compound & space group & functional & G-modulus [GPa] & Young's modulus [GPa] \\
\hline
SmOCl & P4/nmm & DFT (r2SCAN) & 41 & 106 \\
BeIr₂SrB & P4/mmm & DFT (PBEsol) & 59 & 145 \\
NbRbTe₂ & P6₃/mmc & r2SCAN+rVV10 & 31 & 76 \\
Nb2S & P4/nmm & DFT (PBEsol) & 67 & 169 \\